PET-OMAD-S (machine-learned potential) gives Ga2PCl (R-3m, No. 166) an E_form of -0.32 eV atom⁻¹.